Computed values

## CuTi4C2S (space group #187)
r2SCAN results
interband ε2 (3 eV): 14
interband ε2 (5 eV): 11